First-principles data

- ScAu₂Zn(110) (space group #225), 9.2 Å thin film: HISS (remark: doubtful) D(E) averaged from about 0.2 eV below to about 0.2 eV above EF 0.413 states/eV per atom
- V₂WFe(110) (space group #225), 8.3 Å thin film: SG4 (remark: doubtful) D(E) averaged from about 0.2 eV below to about 0.2 eV above EF 0.937 states/eV per atom
- LaYNiCu (space group Amm2): PBEsol D(E) averaged from about 0.2 eV below to about 0.2 eV above EF 0.847 states/eV per atom
- Ta2MoFe (space group Fm-3m): MGGAC D(E) averaged from about 0.2 eV below to about 0.2 eV above EF 0.302 states/eV per atom
- Sc₃Ru₂Al(101) (space group #123), 9.2 Å thin film: HSE06 D(E) averaged from about 0.2 eV below to about 0.2 eV above EF 0.539 states/eV per atom
- ZrIr₂Si(001) (space group #63), 3.4 Å thin film: vdW-DF D(E) averaged from about 0.2 eV below to about 0.2 eV above EF 1.572 states/eV per atom
- Ag₃Cu₂(110) (space group #99), 8.1 Å thin film: HSE06 (remark: doubtful) D(E) averaged from about 0.2 eV below to about 0.2 eV above EF 0.269 states/eV per atom
- TaVSi(001) (space group #62), 7.8 Å thin film: r²SCAN+SOC D(E) averaged from about 0.2 eV below to about 0.2 eV above EF 0.645 states/eV per atom
- Hf₂Co₂In (space group #127): HSEsol D(E) averaged from about 0.2 eV below to about 0.2 eV above EF 0.415 states/eV per atom
- MnNi5Zn6 (space group Immm), (001) surface, 5.6 Å film: PBEsol D(E) averaged from about 0.2 eV below to about 0.2 eV above EF 0.525 states/eV per atom, spin polarisation in the vicinity of the Fermi level -24.03 %, maximum spin magnetic moment on a single atom 3.248 μB
- BaMgIn₃(100) (space group #119), 4.8 Å thin film: PBEsol D(E) averaged from about 0.2 eV below to about 0.2 eV above EF 0.499 states/eV per atom
- Y₂CuGa(110) (space group #123), 12.1 Å thin film: r²SCAN+SOC D(E) averaged from about 0.2 eV below to about 0.2 eV above EF 0.693 states/eV per atom
- TaWMo₂(010) (space group #44), 4.5 Å thin film: r2SCAN D(E) averaged from about 0.2 eV below to about 0.2 eV above EF 1.280 states/eV per atom
- Pd₂Al(001) (space group #62), 3.9 Å thin film: PBEsol (remark: doubtful) D(E) averaged from about 0.2 eV below to about 0.2 eV above EF 0.517 states/eV per atom
- Pt₄NiAg (space group #123): PBEsol D(E) averaged from about 0.2 eV below to about 0.2 eV above EF 1.179 states/eV per atom, spin polarisation in the vicinity of the Fermi level -10.05 %, maximum spin magnetic moment on a single atom 0.730 μB
- MnFe3 (space group I4/mmm): r2SCAN D(E) averaged from about 0.2 eV below to about 0.2 eV above EF 1.049 states/eV per atom, mean carrier speed at the Fermi energy 2.844 10⁵ m/s, spin polarisation in the vicinity of the Fermi level -13.48 %, maximum spin magnetic moment on a single atom 2.950 μB
- Sc₃Se₂S(100) (space group #71), 7.5 Å thin film: N12 D(E) averaged from about 0.2 eV below to about 0.2 eV above EF 0.690 states/eV per atom
- CaSc₄Pd₅(110) (space group #123), 7.0 Å thin film: LDA D(E) averaged from about 0.2 eV below to about 0.2 eV above EF 0.624 states/eV per atom
- Hf2Ga2Al (space group Fdd2), (100) surface, 4.7 Å film: HSE06 D(E) averaged from about 0.2 eV below to about 0.2 eV above EF 0.440 states/eV per atom
- YPt2Al (space group R-3m), (11-20) surface, 8.7 Å film: optB88-vdW D(E) averaged from about 0.2 eV below to about 0.2 eV above EF 0.545 states/eV per atom
- Sc₅RuAl₄(110) (space group #123), 9.3 Å thin film: optPBE-vdW D(E) averaged from about 0.2 eV below to about 0.2 eV above EF 0.661 states/eV per atom
- RuRh₂ (space group #139): r2SCAN D(E) averaged from about 0.2 eV below to about 0.2 eV above EF 0.925 states/eV per atom, mean carrier speed at the Fermi energy 5.786 10⁵ m/s
- Fe₄ZnGa(100) (space group #12), 3.5 Å thin film: HSE06 D(E) averaged from about 0.2 eV below to about 0.2 eV above EF 0.296 states/eV per atom, spin polarisation in the vicinity of the Fermi level 37.30 %, maximum spin magnetic moment on a single atom 3.147 μB
- HfFeGe (space group #139): PBEsol D(E) averaged from about 0.2 eV below to about 0.2 eV above EF 0.650 states/eV per atom, spin polarisation in the vicinity of the Fermi level -15.34 %, maximum spin magnetic moment on a single atom 1.539 μB
- SrCu2Sn (space group P63/mmc), (11-20) surface, 8.8 Å film: HSE06 D(E) averaged from about 0.2 eV below to about 0.2 eV above EF 0.320 states/eV per atom
- CaAu₂AgAl₂(112̄0) (space group #164), 11.1 Å thin film: PBEsol D(E) averaged from about 0.2 eV below to about 0.2 eV above EF 0.402 states/eV per atom
- PdNi3 (space group R-3m): LDA+SOC D(E) averaged from about 0.2 eV below to about 0.2 eV above EF 1.722 states/eV per atom, maximum spin magnetic moment on a single atom 0.651 μB, largest single-atom μ_orb (magnitude) 0.055 μB
- PtAg2Cu4 (space group R3m), (11-20) surface, 5.4 Å film: rev-vdW-DF2 D(E) averaged from about 0.2 eV below to about 0.2 eV above EF 0.393 states/eV per atom
- BaAgSi(100) (space group #71), 4.5 Å thin film: PBEsol (remark: doubtful) D(E) averaged from about 0.2 eV below to about 0.2 eV above EF 0.561 states/eV per atom
- IrRhCo₂(100) (space group #119), 7.2 Å thin film: vdW-DF-cx D(E) averaged from about 0.2 eV below to about 0.2 eV above EF 1.704 states/eV per atom, spin polarisation in the vicinity of the Fermi level -23.70 %, maximum spin magnetic moment on a single atom 1.789 μB
- MgAuAg₃(010) (space group #63), 10.4 Å thin film: HSE06 D(E) averaged from about 0.2 eV below to about 0.2 eV above EF 0.246 states/eV per atom
- IrCo₂ (space group #12): r2SCAN D(E) averaged from about 0.2 eV below to about 0.2 eV above EF 0.787 states/eV per atom, spin polarisation in the vicinity of the Fermi level -42.15 %, maximum spin magnetic moment on a single atom 1.954 μB